crystal; system; method; remark; result
Si2H6 adsorbed on bare α-Al2O3(0001); coverage 0.73 per nm², intact; RPBE-D3//r2SCAN+rVV10; "not checked against measurements; at best metastable, as a reacted form is lower in r2SCAN+rVV10"; adsorption energy E_ads (negative = exothermic) -0.73 eV
β-Si3N4; complex of substitutional Al on the Si site and H in an interstitial position, net charge 0 e; DFT (r2SCAN); such values missed their lab check; "initial-state chemical shift of the nitrogen 1s binding energy for one atom 1.1 Å from the centre of the defect, referenced to the perfect lattice 1.03 eV; initial-state chemical shift of the nitrogen 1s binding energy for one atom 1.9 Å from the centre of the defect, referenced to the perfect lattice -0.78 eV; initial-state chemical shift of the nitrogen 1s binding energy for one atom 2.3 Å from the centre of the defect, referenced to the perfect lattice -0.81 eV; initial-state chemical shift of the nitrogen 1s binding energy for one atom 2.5 Å from the centre of the defect, referenced to the perfect lattice 0.51 eV; silicon 2p initial-state core-level shift (CLS) in binding energy with respect to the pristine crystal, for the one atom with the lower value among 2 inequivalent types 2.5 Å from the center of the defect -0.14 eV; silicon 2p initial-state chemical shift in binding energy, referenced to the perfect lattice and averaged over the 2 atoms in the higher-valued of 2 distinct sets lying 2.5 Å from the centre of the defect 0.34 eV"